Meep, on PBEsol gives Ni<sub>4</sub>Ca<sub>3</sub>Si<sub>4</sub> in Immm (gap: HSE06) a mask-induced best-focus difference between two pitches of 6.7 nm and an image contrast of the mask's dense lines of 96.3 %.
Boltzmann equation in r2SCAN+rVV10 gives SiTeS in P2<sub>1</sub>/c (remark: relaxed again to an a axis 8% shorter than its try's) a fraction of the phonon thermal conductivity carried by interband tunneling at 300 K (r2SCAN BTE) of 3.00 %, a κ<sub>ph</sub> anisotropy ratio (max/min, 300 K, r2SCAN-BTE) of 4.13, a lowest principal lattice thermal conductivity at 300 K from the phonon Boltzmann equation with r2SCAN force constants of 0.78 W m⁻¹ K⁻¹ and a mean ratio of phonon line width to phonon frequency at 300 K (DFT-BTE, r2SCAN) of 1.29 %.
Boltzmann equation in r2SCAN, with Te's mass set to 32.1 gives InCuSiTe<sub>4</sub> in I-4 (temperature: 300, mass of: Te, mass: 32.1) a wave-like tunneling fraction of the lattice thermal conductivity at 300 K from the Boltzmann transport equation in r2SCAN with the mass of one element altered of 1.01 %, a r2SCAN BTE 4ph share of heat-carrying phonon scattering at T = 300 K with mass substitution on one element of 11.5 %, a phonon mean free path at 50% cumulative lattice thermal conductivity at 300 K (BTE, r2SCAN, one element's mass changed) of 131.4 nm, a κ<sub>L</sub> along a at 300 K (BTE, r2SCAN, one element's mass modified) of 5.28 W m⁻¹ K⁻¹, a b-axis lattice thermal conductivity at 300 K (BTE, r2SCAN) with the atomic mass of one element changed of 5.28 W m⁻¹ K⁻¹ and a r²SCAN Boltzmann transport lattice thermal conductivity κ<sub>lat</sub> along c at 300 K with an artificial mass for one element of 6.58 W m⁻¹ K⁻¹.
r2SCAN+rVV10 gives CdAg<sub>2</sub>GeTe<sub>4</sub> in I-4 a B<sub>0</sub> of 46 GPa.
DFT (r2SCAN) gives CuCd2BSe4 in I-4 (temperature: 300) a r2SCAN Boltzmann-transport lattice thermal conductivity κ<sub>l</sub> along the best-conducting direction at 300 K of 3.15 W m⁻¹ K⁻¹, an isotope-pure κ<sub>ph</sub> at T = 300 K, averaged over directions (BTE, r2SCAN) of 2.98 W m⁻¹ K⁻¹, a four-phonon scattering fraction for heat-carrying modes at 300 K from the Boltzmann transport equation with r2SCAN of 13.4 %, a phonon mean free path at 50% cumulative lattice thermal conductivity at 300 K (BTE, r2SCAN) of 113.4 nm, a κ<sub>ph</sub>,a (300 K, r2SCAN BTE) of 3.15 W m⁻¹ K⁻¹ and a b-axis lattice thermal conductivity at 300 K from the Boltzmann transport equation with r2SCAN of 3.15 W m⁻¹ K⁻¹.
r2SCAN+rVV10 predicts that BiSbTe<sub>3</sub> in P2/m has a κ<sub>ph</sub>,a (300 K, r2SCAN BTE) of 1.87 W m⁻¹ K⁻¹, a b-axis lattice thermal conductivity at 300 K from the Boltzmann transport equation with r2SCAN of 1.76 W m⁻¹ K⁻¹, a lattice thermal conductivity κ<sub>L</sub> in the c direction at 300 K from the phonon BTE with the r2SCAN functional of 0.59 W m⁻¹ K⁻¹, a phonon mean free path at 50% cumulative lattice thermal conductivity at 300 K (BTE, r2SCAN) of 30.7 nm, an isotope-pure κ<sub>ph</sub> at T = 300 K, averaged over directions (BTE, r2SCAN) of 1.39 W m⁻¹ K⁻¹ and a four-phonon scattering fraction for heat-carrying modes at 300 K from the Boltzmann transport equation with r2SCAN of 7.7 %. Experimentally, BiSbTe3 (R-3m) has a thermal conductivity of 0.6 W/(m K) (single crystal, in the basal plane, 298 K, lattice part, p-type) and a thermal conductivity of 1 W/(m K) (lattice part, p-type).
r2SCAN+rVV10 predicts that In<sub>4</sub>BaSe<sub>7</sub> in Pc has a net spin moment of 0.00 μB/atom.
DFT (r2SCAN) gives Ru<sub>2</sub>CaC<sub>2</sub> in C2/m a V/N of 15.8 A^3/atom.
DFT (r2SCAN) gives the (001) W<sub>2</sub>Ba<sub>2</sub>N<sub>5</sub> surface in C2/m a surface energy γ of 0.55 J/m².
derived from displacements and Berry phases for the dielectric response (r2SCAN+U) predicts that orthorhombic iron(III) molybdate has a lowest IR-active phonon frequency of 67 cm⁻¹.
r2SCAN+rVV10 predicts that the (10-13) BaLiSb surface in P6<sub>3</sub>/mmc (remark: perhaps lowered by a distortion) has a surface energy γ of 0.71 J/m².
a fit to the RPA's screening (on r2SCAN's bands) gives WCa<sub>2</sub>SrN<sub>4</sub> in Pbca an inverse screening length of 1.32 Å⁻¹.